Calculated properties

CuAuIn4 intermetallic in I422, No. 97 by DFT-PBEsol -> bulk modulus 78 GPa
InCoF6 in R-3, neutral F vacancy, 32-atom cell by DFT-HSE06 -> net spin moment of the cell 15 μB, largest spin moment on one atom 3.333 μB
MgHgBeS3 in P3m1, (11-20) surface, 7.7 Å film by DFT-r2SCAN -> electron affinity 3.72 eV
yttrium indium vanadium oxide YInV2O8 in I-4m2, No. 119, Sn_V (site 2 of 2), 1/6 substitution by r²SCAN+D3(BJ)-ATM -> substitution energy 6.91 eV
Bi2Sb4Se4Te5 in Cm, No. 8 by N12 (remark: doubtful: it includes the strain energy of another functional's geometry) -> formation energy -0.20 eV per atom
titanium selenide Ti3Se in Pm-3n, No. 223 by DFT-r2SCAN -> formation energy -0.42 eV per atom
Sc2PBi in P6_3/mmc, No. 194 by DFT (LDA) -> density of states within about 0.4 eV of the Fermi level 0.525 states/eV per atom
barium tin copper selenide BaSnCuSe3 in P2_1/m, No. 11, (010) facet, 8.3 Å thick film by DFT-PBEsol -> electron affinity 3.59 eV
TaSn3S2Se6 in P2/m, No. 10, sheet, N = 2 layers by r²SCAN+D3(BJ)+SOC -> density of states within about 0.2 eV of the Fermi level 0.150 states/eV per atom
U2N2Te (101) in I4/mmm, No. 139, 11.0 Å thick film by DFT (LDA) -> surface energy 1.51 J/m²
barium rhenium fluoride BaReF6 in R-3m, No. 166, (11-20) facet, 3.7 Å thick film by PBEsol+SOC -> magnetic moment 0.36 μB per atom
praseodymium cobalt boride PrCo2B2 in I4/mmm, No. 139, (101) facet, 13.2 Å thick film by DFT-PBEsol -> work function 4.75 eV